{"compound": "Na atom occupying an Ti site in amorphous Ru50Ti50", "system": "averaged over sites", "method": "PBEsol on r2SCAN geometries", "remark": "the same calculation in r2SCAN missed its lab check; a learned potential made the glass; other atoms move most in some hops; some hops don't start from their lowest state; only 1 site gave a value; sites were chosen for an easy hop of the host's atom", "activation energy of the vacancy hop relative to that of Ti itself (difference in barriers minus vacancy binding) [eV]": -0.89}
{"compound": "Pd atom occupying an Ti site in amorphous Ti42C17N41", "system": "averaged over sites", "method": "RPBE on r2SCAN geometries", "remark": "not checked against measurements; a learned potential made the glass; some hops end in hardly any well; some hops differ from the host atom's; only 1 site gave a value; sites were chosen for an easy hop of the host's atom", "activation energy of the vacancy hop relative to that of Ti itself (difference in barriers minus vacancy binding) [eV]": -0.56}
{"compound": "B atom occupying an Ti site in amorphous Ti35Al15N50", "system": "averaged over sites", "method": "RPBE on r2SCAN geometries", "remark": "not checked against measurements; a learned potential made the glass; some hops differ from the host atom's; only 1 site gave a value; sites were chosen for an easy hop of the host's atom", "activation energy of the vacancy hop relative to that of Ti itself (difference in barriers minus vacancy binding) [eV]": 1.03}
{"compound": "Cu atom occupying an Ti site in amorphous TiSi", "system": "averaged over sites", "method": "PBEsol on r2SCAN geometries", "remark": "not checked against measurements; a learned potential made the glass; other atoms move most in some hops; some hops differ from the host atom's; sites were chosen for an easy hop of the host's atom", "activation energy of the vacancy hop relative to that of Ti itself (difference in barriers minus vacancy binding) [eV]": -0.48}
{"compound": "Sn atom occupying an Ti site in amorphous TiB2", "system": "averaged over sites", "method": "PBEsol on r2SCAN geometries", "remark": "not checked against measurements; a learned potential made the glass; other atoms move most in some hops; some hops end in hardly any well; some hops differ from the host atom's; sites were chosen for an easy hop of the host's atom", "activation energy of the vacancy hop relative to that of Ti itself (difference in barriers minus vacancy binding) [eV]": -1.15}